DFT results

At the PBEsol ΔSCF on r2SCAN+rVV10 geometries level, an N atom (in C4H14N3Ti; bonded to 2 H and Ti; donating an H bond to N) of the adsorbed product of the step N-Ti(NMe2)3* + NH3 → N-Ti(NH2)(NMe2)2* + HNMe2 (earlier: Ti(NMe2)4 binds at N-H and loses NMe2 as HNMe2) on β-Si3N4(0001) with 6.0 NH2 and 6.0 NH per nm² (coverage 0.67 per nm²) (remark: its lab check passed, but had no case like this; the product may have lower forms) shows a binding energy Eb of the nitrogen 1s level with respect to the vacuum level of the surface without adsorbates (calibrated to one measured line) of 401.65 eV and a XPS chemical shift of N 1s from the substrate component of 1.09 eV.